1. Cu2S [P42_12, No. 90]: r2SCAN+D4 formation energy -0.17 eV per atom [experiment: Cu2S (orthorhombic): formation enthalpy = -79 kJ/mol]
2. Th3Bi4 [I-43d]: PBEsol, quasi-harmonic to first order mean linear thermal expansion at 300 K by PBEsol 10.0 10⁻⁶/K, mean linear thermal expansion from 300 to 1000 K by PBEsol 10.1 10⁻⁶/K, mean Grüneisen parameter at 300 K by PBEsol 1.76, thermal pressure coefficient at 300 K by PBEsol 2.32 MPa/K